Computed values

Calculations on CoNi2Al3 in P-3m1 with EAM (force field) yield an alloy formation enthalpy from the Pm3̄m parent compounds NiAl and CoAl of -44.18 meV atom⁻¹.